HSE06 hybrid DFT predicts that MgAl2Te4 (No. 227) has a HSE06 Fermi surface complexity factor for electrons of 0.9, a HSE06 conduction-band effective mass in the light-mass direction of 0.31 m_0, a HSE06 electron effective mass along the heaviest direction of 0.31 m_0, a HSE06 minimum direct CB1–CB2 splitting near the CBM of 0.13 eV, an assured n-type complexity factor calculated with the HSE06 hybrid functional of 0.9 and an assured DOS mass m_d* for electrons from HSE06 of 0.30 m_0. HSE06 hybrid DFT gives TeO3 (P-31c) a HSE06 Fermi surface complexity factor for electrons of 1, a HSE06 conduction-band effective mass in the light-mass direction of 0.30 m_0, a HSE06 electron effective mass along the heaviest direction of 0.35 m_0, a HSE06 minimum direct CB1–CB2 splitting near the CBM of 2.63 eV, an assured n-type complexity factor calculated with the HSE06 hybrid functional of 1 and an assured DOS mass m_d* for electrons from HSE06 of 0.33 m_0.